{"formula": "VNbMoP3", "sg": "R3", "case": "-0.8% biaxial strain in the (0001) plane", "xc": "r2SCAN", "V/N [Å³ per atom]": 14.5}
{"formula": "RbAuF6", "sg": "R-3", "xc": "SevenNet-0+D3(BJ) (machine-learned potential)", "lowest ω_opt(Γ) (< 0 if imaginary) [cm⁻¹]": 69.01}